Simulation summary

compound  space group  case  theory  remark  result  expt.
Al4Se4BrClI2  P1, triclinic  -  vdW-DF2  doubtful  direction-averaged hole mass mh (harmonic mean) 0.760 m_0  -
ordered Cd0.25Zn0.75O  R-3m, rhombohedral  -  PBEsol+D3  doubtful  direction-averaged hole mass mh (harmonic mean) 0.751 m_0  -
MgZrSi2O7  C2  -  rigid-ion Morse (force field)  without LO-TO splitting  highest phonon wavenumber at q = 0 (without LO–TO splitting) 1024 cm⁻¹  -
CCl2Se4  Pna21, orthorhombic  -  rVV10  -  electron effective mass m* 0.54 m_0  -
Y2AgCd  P4/mmm, tetragonal  +3.6% biaxial strain in the (001) plane  MS2  -  D(E) averaged from about 0.2 eV below to about 0.2 eV above EF 0.796 states/eV per atom; average Fermi velocity 3.796 10⁵ m/s  -
C7H8O2Te  P-1, triclinic  -  rVV10  doubtful  direction-averaged hole mass mh (harmonic mean) 2.220 m_0  -
Li2NaTa3O9  P-3m1  -  hybrid DFT (HSE06)  -  calculated E_gap 3.65 eV  -
CoCuAl4O8  F-43m, cubic  -  DFT (PBEsol)  -  volume 9.4 Å³ per atom  -
SnBr2 (tin dibromide)  Pnma, orthorhombic  -3% uniaxial strain along [001]  hybrid DFT (HSE06)  -  calculated minimum vertical band gap 3.190 eV  unstrained SnBr2 (Pnma): band gap 3.4 eV
LaTiNi2Ge2  P-3m1  +3% biaxial strain in the (0001) plane  SCAN  -  D(E) averaged from about 0.2 eV below to about 0.2 eV above EF 0.662 states/eV per atom  -
Sb2Si3S9  P63/m, hexagonal  +2% biaxial strain in the (0001) plane  PET-MAD-S 1.6+D3(BJ) (machine-learned potential)  -  volume 26.2 Å³ per atom  -
TiAu4  I4/m, tetragonal  +1% biaxial strain in the (001) plane  hybrid DFT (HSE06)  -  calculated E_gap 0.00 eV  -
SiSb  R3m  -  DFT (r2SCAN)  -  calculated minimum vertical band gap 1.228 eV  -
TiPt2Al5  I4/mmm  -  DFT (LDA)  -  D(E) averaged from about 0.2 eV below to about 0.2 eV above EF 0.312 states/eV per atom  -
ordered Hg0.25Zn0.75Te  I-42m, tetragonal  -  PET-OMAD-S+D3(BJ) (machine-learned potential)  -  elastic stiffness coefficient c44 27.40 GPa; νH 0.333; polycrystalline longitudinal elastic wave velocity vl 3.408 km/s; transverse elastic wave velocity in the polycrystal 1.705 km/s; Debye temperature (elastic) 186.6 K  -
Nb2Ti4Ta3  P-3m1, trigonal  on the lattice of Nb2Ti4Mo3  MS-PBEl  -  D(E) averaged from about 0.2 eV below to about 0.2 eV above EF 1.582 states/eV per atom  -
Sc2MnCuAl4  Amm2, orthorhombic  -  DFT (LDA)  -  D(E) averaged from about 0.2 eV below to about 0.2 eV above EF 0.703 states/eV per atom; spin polarization near the Fermi level -25.01 %; largest atomic spin magnetic moment 1.772 μ_B  -
Sr2Ag2MnO2Se2  I4/mmm, tetragonal  -  DFT (PBEsol)  -  D(E) averaged from about 0.2 eV below to about 0.2 eV above EF 0.232 states/eV per atom; spin polarization near the Fermi level -60.26 %; largest atomic spin magnetic moment 3.649 μ_B  -
PbSnO3 (lead metastannate)  R-3c, rhombohedral  at 6 GPa  WC  doubtful: it includes the strain energy of another functional's geometry  relative enthalpy ΔH vs. the Fd-3m polymorph -149.8 meV atom⁻¹  -
PtIr3Ge2  P-6m2  -  LAK  -  D(E) averaged from about 0.2 eV below to about 0.2 eV above EF 0.379 states/eV per atom  -
YPdGa  P-62m  -  PET-MAD-S 1.6 (machine-learned potential)  -  lowest zone-centre optic mode frequency (negative when imaginary) 86.42 cm⁻¹  -
ThZrTiO6  Cm, monoclinic  +0.8% uniaxial strain along [100]  hybrid DFT (HSE06)  -  calculated E_gap 5.01 eV  -
TaAs (tantalum monoarsenide)  P63/mmc, hexagonal  -  SCAN  -  volume 21.1 Å³ per atom  -
Mg3Lu4Ga  P4/mmm, tetragonal  on the lattice of Mg3Y4Ga  r²SCAN-L  -  D(E) averaged from about 0.2 eV below to about 0.2 eV above EF 0.795 states/eV per atom  -